Simulation summary

When gas-phase negative ion formation via e⁻ + RhF₃ → RhF₂ + F⁻ is calculated with B2GP-PLYP-D3(BJ)//ωB97X-D3(BJ) (remark: not checked against measurements), the 0 K thermochemical threshold energy is -0.89 eV.
We ran PBE0-D3(BJ)//ωB97X-D3(BJ) on gas-phase negative ion formation via e⁻ + RuCl(OH) → Ru(OH) + Cl⁻ (remark: not checked against measurements) and found that its 0 K thermochemical threshold energy is 0.72 eV.
When dissociative ionization of gaseous Si(GeH₃)F₃ to SiF₃⁺ + GeH₃ + 2e⁻ by electron impact is calculated with r²SCAN-D4//ωB97X-D3(BJ) (remark: not checked against measurements), the 0 K thermochemical threshold energy is 12.44 eV.
We ran B2GP-PLYP-D3(BJ)//ωB97X-D3(BJ) on the gas-phase dissociative ionization e⁻ + HfBr(NMe2)2 → HfBr(NMe2) + NMe2⁺ + 2 e⁻ (remark: not checked against measurements; the spin-orbit correction may lower a closed shell slightly too much; a ground state's spin is unsure; the ion is taken intact, though it has a lower isomer) and found that its 0 K thermochemical threshold energy is 12.77 eV.
We ran B2GP-PLYP-D3(BJ)//ωB97X-D3(BJ) on the gas-phase dissociative ionization e⁻ + SiCl4(NHMe2) → SiCl3(NHMe2)⁺ + Cl + 2 e⁻ (remark: not checked against measurements) and found that its 0 K thermochemical threshold energy is 9.06 eV.
When the gas-phase dissociative ionization e⁻ + CH3C≡CH → CH2C≡CH⁺ + H + 2 e⁻ (parent molecule: propyne) is calculated with B2GP-PLYP-D3(BJ)//ωB97X-D3(BJ) (remark: this method's mean absolute error is over its lab check's limit), the 0 K thermochemical threshold energy is 12.41 eV.
We ran r²SCAN-D4//ωB97X-D3(BJ) on the dissociative (e,2e) reaction of gas-phase GaOBr leading to neutral GaBr and the O⁺ ion (remark: not checked against measurements) and found that its 0 K thermochemical threshold energy is 16.99 eV.
When gas-phase negative ion formation via e⁻ + TaO₂I → TaO₂ + I⁻ is calculated with PBE0-D3(BJ)//ωB97X-D3(BJ) (remark: not checked against measurements), the 0 K thermochemical threshold energy is 0.21 eV.